[r²SCAN] (22-41) twin boundary in WC-type WC: nearest-neighbor C-C distance (shortest) = 2.46 Å, minimum C-W distance = 2.02 Å, nearest-neighbor W-W distance (shortest) = 2.67 Å
[r²SCAN] the Σ17 (410)[001] symmetric tilt grain boundary in diamond-cubic C: nearest-neighbor C-C distance = 1.45 Å
[r²SCAN] Σ27 (115)[1-10] symmetric tilt grain boundary in rock-salt TaC: nearest-neighbor C-C distance (shortest) = 1.48 Å, minimum C-Ta distance = 2.05 Å, nearest-neighbor Ta-Ta distance (shortest) = 2.96 Å
[r²SCAN] Σ83 (119)[1-10] symmetric tilt grain boundary in rock-salt TiC (remark: a lower structure may exist): nearest-neighbor C-C distance = 1.39 Å, shortest C-Ti distance = 1.97 Å, nearest-neighbor Ti-Ti distance = 2.86 Å